C on O's site in alpha-quartz SiO2 [P3221] (charge -1, spin 1/2, about C1 symmetry, nucleus: O with 2 Si at 1.60 to 1.65 Å, 2.81 Å from the atom with the most spin) was studied in hybrid DFT (HSE06), where its isotropic hyperfine interaction with the oxygen-17 nucleus equals -8.30 MHz, its ¹⁷O dipolar hyperfine coupling T (A∥ = a$_{iso}$ + 2T) equals -4.82 MHz, its e²qQ/h for ¹⁷O equals -5.01 MHz, its asymmetry of the EFG tensor equals 0.33, its ∫(ρ↑ − ρ↓) dV over the atom's Voronoi cell equals 0.029 electrons and its spin-up minus spin-down s occupation in the atom's PAW sphere equals 0.001 electrons.
Within r2SCAN on HSE06 geometries, the point defect $\mathrm{Al_{Hf}}$ in hafnium oxide [Pca2$_{1}$] (charge +1, spin 1, about C1 symmetry, nucleus: O with 3 Hf at 2.00 to 2.22 Å, 2.67 Å from the atom with the most spin) (remark: a lower, rearranged state exists; the electron may be partly the host's own; in a test radical the isotropic part was over 25% off the all-electron value) is found to have an isotropic hyperfine interaction with the oxygen-17 nucleus of -6.64 MHz and a ¹⁷O dipolar hyperfine coupling T (A∥ = a$_{iso}$ + 2T) of -5.50 MHz.